DFT results

N(CH₃)₃* on Ru(0001), cell cross-section 1.02 nm^2
functional: rev-vdW-DF2
remark: at best metastable in rev-vdW-DF2
work function (3.9 per nm²): 2.73 eV
mean Bader charge per adsorbate (3.9 per nm²): -0.01 e

gaseous Mo(iPrCp)⁻, septet, anion of: (isopropylcyclopentadienyl)molybdenum
functional: ωB97X-D3(BJ)
Hirshfeld charge on the Mo atom: -0.39 e
Hirshfeld charge on the isopropylcyclopentadienyl ligand: -0.61 e
Hirshfeld spin population on the Mo atom: 5.51
Hirshfeld spin population on the isopropylcyclopentadienyl ligand: 0.49

S at the Σ11 (113)[1-10] symmetric tilt grain boundary in fcc Rh, interstitial, 2.78 solute atoms per nm²
functional: LAK + Landauer transport
remark: the same calculation in r2SCAN missed its lab check on pure metals' clean boundaries; may not be converged
specific resistance added to the clean boundary's: 0.126 fΩ m²
specific resistance: 0.312 fΩ m²
mean electron reflection probability: 42.6 %
Landauer conductance per area: 1.368 ×10¹⁵ S/m²

gaseous Si(CH2tBu)F3, name: trifluoro(neopentyl)silane
functional: PBE0-D3(BJ)//ωB97X-D3(BJ)
remark: not checked against measurements; the ion is at best metastable
anion vertical detachment energy: 1.75 eV

H-covered Ge(111), reaction SiH3(g) + H* → SiH4(g) (abstraction by a radical) at a surface Ge atom, periodic surface cell, 1.25 nm²
functional: HSE06-D3(BJ)//r²SCAN+rVV10
remark: not checked against measurements; other bonds change too
adsorption energy before reaction (negative if bound): -0.35 eV

the gas-phase dissociative electron attachment e⁻ + tBuCHO → (CH3)2CCHO + CH3⁻, parent molecule: 2,2-dimethylpropanal
functional: CCSD(T)//ωB97X-D3(BJ)
remark: not checked against measurements
thermochemical threshold energy at 0 K: 3.19 eV

suspended 4-cation-layer-thick TiO₂ membrane cut parallel to the (101) plane of anatase (I41/amd), 2×1 slab, coverage of 4 HF per 39 Å² on each face
functional: PBEsol on r²SCAN+rVV10 geometries
remark: not checked against measurements; some molecules are loosely bound and turn easily; sensitive to the arrangement of H
magnitude of the difference between its faces' vacuum levels: 0.41 eV

anatase TiO₂/SnO₂ (001) superlattice, 2 and 2 cation planes in turn, stress-free, space group Pmma, the ideal anatase cell's axes a ≤ b, single domain at 0 K and fixed strain
functional: r²SCAN+rVV10 with PBEsol's Born charges and ε∞
remark: this method missed its lab check
permittivity between fields of ±1 MV/cm (normal to the layers): 13.6
polarization induced by 1 MV/cm (normal to the layers): 1.12 μC/cm²
energy density stored at 1 MV/cm (normal to the layers): 0.56 J/cm³

Al(N(CH3)2)Cp adsorbed on Al-terminated Al3Ti(110)
functional: optB88-vdW//rev-vdW-DF2
remark: the same calculation in rev-vdW-DF2 missed its lab check
formation energy (against Al(s), CH4(g), NH3(g) and H2(g)): 5.14 eV

baddeleyite-type hafnium dioxide, lithium at the hafnium position (LiHf), atoms exchanged with reservoirs of the pure elements
functional: HSE06
remark: a hybrid suits this metal reservoir poorly; not checked against measurements
formation energy with Fermi level in mid gap: 7.13 eV
most stable charge with Fermi level in mid gap: -3 e
formation energy with Fermi level at valence band top (charge +1): 9.30 eV
formation energy with Fermi level at valence band top (charge 0): 10.79 eV
formation energy with Fermi level at valence band top (charge -1): 12.32 eV
formation energy with Fermi level at valence band top (charge -3): 15.65 eV

wurtzite GaN (P63mc), Si on Ga's site next to a vacancy of N, net spin 1 μB at charge +3 and 0 μB at charge +2, in a metastable form at charge +3
functional: r2SCAN
remark: one charge is never the lowest (negative U); the pair isn't bound at some charges; one charge would lose its carrier to a band; such energies were too low in their lab check
vertical emission energy if radiative (electron capture at charge +3): 1.95 eV
vertical photoionization energy (hole release from charge +3): 0.41 eV

F on O's site in a stack of amorphous HfO2 and amorphous SiO2 between TiN(001) electrodes with 1.7 more O per nm², 2.1 Å from the electrode surface plane at interface 1 (a-HfO₂), coordinated by 2 Hf + 1 Ti, 8.6×10¹³ cm⁻²
functional: LAK
remark: one site in one model
number of Bader electrons that the electrode gains from the defect: 0.48
Bader charge of the F atom: -0.82 e

the aqueous cleavage of the Si-O bond of Si(CH3)(OH)2-OSiH3 (a cluster model of a low-k organosilicate) by OH⁻ with N(CH3)4⁺, 3 further explicit waters, etchant at 1 mol/L, its parts already together, associative path
functional: ωB97M-V/SMD//B3LYP-D4
remark: this method missed its lab check
Gibbs energy of the reactant complex relative to the separated reactants (25 °C): -18.8 kJ/mol
Gibbs energy of the first transition state relative to the separated reactants (Si-O forms, 25 °C): 42.3 kJ/mol
Gibbs energy of the intermediate relative to the separated reactants (adduct, 25 °C): 25.0 kJ/mol
Gibbs energy of the second transition state relative to the separated reactants (Si-O breaks, 25 °C): 28.1 kJ/mol
Gibbs energy of the product complex relative to the separated reactants (25 °C): -25.9 kJ/mol

gaseous PEt2⁻, singlet, anion of: diethylphosphorus
functional: ωB97X-D3(BJ)
Hirshfeld charge on the P atom: -0.45 e
Hirshfeld charge on each ethyl ligand: -0.28 e

adsorbed Co atom on the Si-terminated CoSi₂(111) surface precovered with 8.1 O atoms/nm², cell cross-section 1.12 nm^2
functional: rev-vdW-DF2
remark: the surface itself rearranges; the layer rearranges into a lower form than its reference; the layer has a lower arrangement that the search missed; the search may have missed a lower arrangement of the layer; may include a further rebuilding of the surface
shortest bond from adsorbate Co to surface Si: 2.11 Å
shortest bond from adsorbate Co to surface Co: 2.70 Å

amorphous InGaZnO4 (cooled at 3 K/ps), Zn atom (bonded to 4 O; 3.76 Å from the defect) at an O vacancy holding two H (charge +2; as one H on metal and a hydroxyl; the missing O was bonded to 1 In, 1 Ga and 2 Zn; nearest metals Ga at 1.9 Å, Zn at 2.1 Å, Zn at 2.5 Å, In at 2.6 Å and Ga at 3.5 Å)
functional: r2SCAN
remark: not checked against measurements; a learned potential made the glass; includes a lasting rearrangement of the glass; without the cell's charged background, about 0.2 eV higher per unit of positive charge; with the core hole its sign may differ
initial-state Zn 1s binding-energy shift (relative to its element's mean in the defect-free film): 0.29 eV
initial-state Zn 1s binding-energy shift (relative to the same atom without the defect): 0.15 eV